We ran r2SCAN on HSE06 geometries on a complex of interstitial F and a substitutional N impurity at the O site in α-quartz silica (charge +1, spin 1/2, about C1 symmetry, nucleus: O with 2 Si at 1.58 to 1.63 Å, 2.73 Å from the atom with the most spin) and found that its oxygen-17 quadrupole coupling constant (QCC) is -5.07 MHz and its local spin population from Voronoi analysis is 0.026 electrons.